| formula | case | method | remark | result |
|---|---|---|---|---|
| a-InGaZnO4 | Ga atom (bonded to 4 O; 3.71 Å from the defect) at an O vacancy holding two H (charge +2; as one H on metal and a hydroxyl; the missing O was bonded to 2 In, 1 Ga and 1 Zn; nearest metals Ga at 2.0 Å, In at 2.2 Å, Zn at 2.5 Å, In at 2.5 Å and Zn at 3.2 Å) | HSE06 on r2SCAN geometries | such values missed their lab check; a learned potential made the glass | ⁷¹Ga NMR quadrupolar coupling parameter C_Q -21.5 MHz |
| pair of neutral Zr and La atoms in vacuum | lowest-energy electronic solution found | scalar-relativistic r2SCAN | - | energy difference ΔE between the second-lowest and lowest electronic configurations found at a separation of 2 Å 0.45 eV; energy difference ΔE between the second-lowest and lowest electronic configurations found at a separation of 2.2 Å 0.04 eV; energy difference ΔE between the second-lowest and lowest electronic configurations found at a separation of 2.4 Å 0.11 eV |